Simulation summary

PBEsol gives the (110) face of Co2Pt intermetallic (I4/mmm) (9.3 Å slab) a mean nearest-neighbour distance of 2.415 Å, a separation of the film's two opposite outermost atomic planes of 7.522 Å and a minimum interatomic distance of 2.306 Å.
r2SCAN predicts that a neutral P vacancy in Y4AsPSe2 (P2/m) (32-atom cell) has an average outward breathing displacement of the defect's nearest neighbours of 0.084 Å and a maximum host-atom displacement of 0.093 Å.
LDA gives a neutral C interstitial in V6RhPd (Pm-3) (32-atom cell) an average DOS within approximately ±0.4 eV of the Fermi level of 1.138 states/eV per atom.
r2SCAN gives the (100) face of gold thallium sulfide (AuTlS2) (P4/mbm) (3.7 Å slab) an E_surf of 0.23 J/m2.
r2SCAN predicts that Bi substituting for W in δ-WN (P-6m2) (1 in 18) has a substitutional energy of 3.38 eV.
DD-PBE0 predicts that a neutral selenium antisite on the molybdenum site (next to 6 S) in WMo3S4Se4 (P-6m2) (supercell of 36 atoms) has a theoretical E_gap (HOMO-LUMO) of 0.000 eV.
HSE06 gives rhodium incorporated on the cobalt sublattice in TaIrCo4 intermetallic (F-43m) (substitution level 1/16) (remark: doubtful: the cells may be in different spin or electronic states, so their differences needn't come from the stated change) an average DOS within approximately ±0.4 eV of the Fermi level of 0.363 states/eV per atom and a degree of spin polarisation around EF of -30.70 %.
PBEsol predicts that cobalt incorporated on the iridium sublattice (4-fold site) in Y2Ir3PdGa4 intermetallic (C222) (substitution level 1/9) has an average DOS within approximately ±0.4 eV of the Fermi level of 0.558 states/eV per atom.
r2SCAN gives manganese incorporated on the gallium sublattice (next to 3 N and 1 P) in Ga3N2P (R3) (substitution level 1/24) (remark: doubtful) a theoretical largest spacing between adjacent energy levels near the Fermi level of 0.331 eV.
PET-OMat-S (machine-learned potential) gives lead incorporated on the gold sublattice in tetra-auricupride (AuCu) (substitution level 1/16) a substitutional energy of 1.04 eV.
HISS gives the (100) surface of In3N2P (Imm2) (3.7 Å film) a theoretical direct band gap of 2.961 eV.
HSE06 predicts that the (111) face of lanthanum indium nitride (La6In2N) (Fm-3m) (11.6 Å slab) has an average DOS within approximately ±0.2 eV of the Fermi level of 0.822 states/eV per atom.
PBEsol gives Pd2Pt7AuAg intermetallic (Cm) a theoretical band gap Eg of 0.00 eV.
GAM gives platinum incorporated on the germanium sublattice in tetragonal GeO2 (substitution level 1/8) a theoretical largest spacing between adjacent energy levels near the Fermi level of 1.167 eV and a theoretical E_gap (HOMO-LUMO) of 1.167 eV. In experiments on undoped GeO2 (rutile, P42/mnm), the band gap is 4.68 eV.
LDA predicts that antimony incorporated on the magnesium sublattice (next to 3 Se and 1 Te) in Mg2Cd4Se3Te3 (Cm) (substitution level 1/6) (remark: doubtful: it includes the strain energy of another functional's geometry) has a substitutional energy of 3.43 eV.
rSCAN predicts that a nanosheet of zinc telluride (ZnTe) (R-3m) (3 layers thick) has a directionally averaged hole effective mass (harmonic mean) of 0.237 m₀.
LDA gives the (010) surface of NiBi3 (Pnma) (4.1 Å film) a work function Φ of 4.12 eV.
HISS gives the (100) surface of Pd3Au8 (C2/m) (8.6 Å film) an average DOS within approximately ±0.2 eV of the Fermi level of 0.200 states/eV per atom.
PBEsol gives KCu2BiCl6 (R-3) a theoretical largest spacing between adjacent energy levels near the Fermi level of 2.051 eV and a theoretical E_gap (HOMO-LUMO) of 2.051 eV.
r²SCAN+D3(BJ) predicts that strontium incorporated on the lanthanum sublattice (site 2 of 2) in triclinic La2W2O9 (substitution level 1/4) has a total magnetization of the cell of 1 μB and a max. atomic spin moment ms of 0.506 μB.
SOGGA gives tungsten incorporated on the zirconium sublattice (next to 4 Co and 3 Ni) in Zr4CoNi3 intermetallic (Pmm2) (substitution level 1/16) (remark: doubtful: it includes the strain energy of another functional's geometry) a substitutional energy of 1.19 eV.
GAM predicts that the (10-10) face of LaNiIn intermetallic (P-62m) (6.4 Å slab) has a work function Φ of 2.59 eV.
HSE06 gives the (101) surface of Y3CuZn2 (P4/mmm) (9.9 Å film) an average DOS within approximately ±0.2 eV of the Fermi level of 0.696 states/eV per atom.
HSE06 predicts that the (110) face of TiNi2Cu intermetallic (P4/mmm) (10.7 Å slab) (remark: doubtful: it includes the strain energy of another functional's geometry) has an E_surf of 1.80 J/m2.